First-principles data

LAK on r2SCAN geometries run on amorphous In-Ga-Zn oxide (In:Ga:Zn = 2:1:3), Zn atom (bonded to 5 O at 1.98 to 2.21 Å), defect-free, quenched sample 2 (remark: such values missed their lab check; a learned potential made the glass) finished: ⁶⁷Zn quadrupolar coupling constant C_Q = 13.6 MHz
HSE06 on r2SCAN geometries run on In-Ga-Zn oxide (amorphous, 2:1:2 metal atomic ratio), Zn atom (bonded to 5 O at 2.00 to 2.33 Å), pristine structure from quench run 4 (remark: such values missed their lab check; a learned potential made the glass) finished: ⁶⁷Zn quadrupolar coupling constant C_Q = -19.3 MHz
r2SCAN run on amorphous InGaZnO4, Zn atom (bonded to 4 O; 3.97 Å from the defect) at an O vacancy (charge 0; the missing O was bonded to 1 In, 1 Ga and 1 Zn; nearest metals In at 1.4 Å, Ga at 1.6 Å, Zn at 2.3 Å, Zn at 2.8 Å and Zn at 3.0 Å) (remark: such values missed their lab check; a learned potential made the glass) finished: ⁶⁷Zn quadrupolar coupling constant C_Q = -26.7 MHz, EFG asymmetry parameter η = 0.69
r2SCAN run on In-Ga-Zn oxide (amorphous, 5:1:3 metal atomic ratio), Zn atom (bonded to 4 O; 3.56 Å from the defect) at interstitial H (charge -1; as H on metal; nearest metals In at 1.8 Å, Zn at 1.9 Å, In at 2.7 Å, Zn at 2.8 Å and Zn at 3.6 Å) (remark: such values missed their lab check; a learned potential made the glass; usually not the lowest form at this charge) finished: ⁶⁷Zn quadrupolar coupling constant C_Q = -20.5 MHz, EFG asymmetry parameter η = 0.17
HSE06 on r2SCAN geometries run on amorphous In-Ga-Zn oxide (In:Ga:Zn = 1:1:2), Zn atom (bonded to 4 O; 2.26 Å from the defect) at interstitial H (charge -1; as a hydroxyl; nearest metals Zn at 2.3 Å, Zn at 2.4 Å, In at 2.5 Å, Ga at 2.6 Å and Ga at 2.8 Å) (remark: such values missed their lab check; a learned potential made the glass; it may ionize in a larger cell; metals trap two of the electrons, and in HSE06 such forms are almost never as stable as charge +1) finished: ⁶⁷Zn quadrupolar coupling constant C_Q = -14.3 MHz
r2SCAN run on amorphous In-Ga-Zn oxide (In:Ga:Zn = 1:2:1), Zn atom (bonded to 4 O; 3.40 Å from the defect) at an O vacancy (charge +2; the missing O was bonded to 3 Ga; nearest metals Ga at 2.5 Å, Ga at 2.7 Å, Ga at 3.3 Å, Zn at 3.3 Å and Zn at 3.4 Å) (remark: such values missed their lab check; a learned potential made the glass; includes a lasting rearrangement of the glass) finished: ⁶⁷Zn quadrupolar coupling constant C_Q = -30.6 MHz, EFG asymmetry parameter η = 0.30
HSE06 on r2SCAN geometries run on non-crystalline In-Zn oxide of metal composition In:Zn = 1:3, Zn atom (bonded to 3 O and 1 H; to 4 O without the defect; 1.72 Å from the defect) at an O vacancy holding one H (charge -1; as H on metal; the missing O was bonded to 1 In and 3 Zn; nearest metals Zn at 2.0 Å, Zn at 2.1 Å, Zn at 2.4 Å, In at 2.5 Å and Zn at 3.1 Å) (remark: such values missed their lab check; a learned potential made the glass; it may ionize in a larger cell; metals trap two of the electrons, and in HSE06 such forms are almost never as stable as charge +1; includes a lasting rearrangement of the glass) finished: ⁶⁷Zn quadrupolar coupling constant C_Q = 17.9 MHz
r2SCAN with semicore states run on non-crystalline In-Zn oxide of metal composition In:Zn = 1:5, Zn atom (bonded to 4 O at 1.94 to 2.06 Å) (the higher in coupling of 2 such), pristine structure from quench run 2 (remark: such values missed their lab check; a learned potential made the glass) finished: ⁶⁷Zn quadrupolar coupling constant C_Q = 20.8 MHz